cubic ZnCo₃ (Pm3̄m), double counting: fixed, bands: r2scan, kelvin: 600
functional: r2SCAN+DMFT at 600 K with a fixed double counting
relative DMFT spectral weight of the magnetic ions at the poorer gap edge (taken as 0 for no gap or a gap set by a wide band): 0.00 %

Ta2VFe2CoSb3 (P3m1), double counting: fixed, bands: r2scan, kelvin: 600
functional: r2SCAN+DMFT at 600 K with a fixed double counting
relative DMFT spectral weight of the magnetic ions at the poorer gap edge (taken as 0 for no gap or a gap set by a wide band): 0.00 %

tetragonal InRh₄Fe₃ (I4/mmm)
functional: r2SCAN+DMFT at 600 K with a fixed double counting
relative DMFT spectral weight of the magnetic ions at the poorer gap edge (taken as 0 for no gap or a gap set by a wide band): 0.00 %
average long-lived magnetic moment of the Fe atoms from DMFT: 2.90 μ_B

tetragonal SnCo₈Fe₇ (I4/mmm)
functional: r2SCAN+DMFT at 600 K with a fixed double counting
relative DMFT spectral weight of the magnetic ions at the poorer gap edge (taken as 0 for no gap or a gap set by a wide band): 0.00 %
average long-lived magnetic moment of the Fe atoms from DMFT: 2.45 μ_B